Simulation summary

Q: What does HSE06+D3(BJ) give for CdSnO2 in Pmm2 (at 4 GPa)?
A: The calculated band gap is 0.92 eV.

Q: What does r2SCAN meta-GGA give for 5H-BaCrO3 (lattice fixed to that of BaVO3)?
A: The calculated band gap is 0.00 eV.

Q: What does r2SCAN+SOC give for Cr4Fe in I4/m?
A: The calculated band gap is 0.00 eV.

Q: What does HSE06 hybrid DFT give for Pb2AlTaO6 in Fm-3m?
A: The calculated band gap is 3.78 eV.